Computed values

- HfSnO4 (Cmmm), at 9 GPa: TM mean atomic volume 11.9 Å³ per atom
- SrZnIn (C2/m): HSE mean atomic volume 27.2 Å³ per atom